In5P3AsSb (R3m) / DFT (r2SCAN) / lowest ω_opt(Γ) (< 0 if imaginary): 30.16 cm-1 / 300 K lattice thermal conductivity (LTC) transverse to the c axis: 14.56 W/(m·K)